First-principles data

## Co2Ge4OsTe2 (P21/c)
r2SCAN results
mean atomic volume: 18.5 Å^3/atom

## Al3Be12Mg12P47Si22 (P1)
LAK results
mean atomic volume: 19.1 Å^3/atom

## O8Se2Tl3 (R-3m)
r²SCAN+rVV10 results
mean atomic volume: 15.8 Å^3/atom

## AlReTi2 (Fm-3m)
PBEsol results
mean atomic volume: 15.1 Å^3/atom

## Ge3K2Pd3 (P4/nmm)
r²SCAN+rVV10 results
mean atomic volume: 21.8 Å^3/atom

## Al4Cs2CuSi2 (I4/mmm)
r²SCAN+rVV10 results
mean atomic volume: 23.6 Å^3/atom

## CaN4SrTiZr (P4mm)
HSEsol results
mean atomic volume: 14.8 Å^3/atom

## Al2BaC2 (I4/mcm)
r2SCAN results
mean atomic volume: 19.3 Å^3/atom

## CuF8Nb (P21)
r²SCAN+rVV10 results
mean atomic volume: 12.9 Å^3/atom

## MoN3TiV (R3)
r2SCAN results
mean atomic volume: 9.3 Å^3/atom

## Ba2FeMo2NiO12Sr2 (Pmmm)
r2SCAN results
mean atomic volume: 12.7 Å^3/atom

## K2O4Os (I4/mmm), no spin
r2SCAN results
mean atomic volume: 14.2 Å^3/atom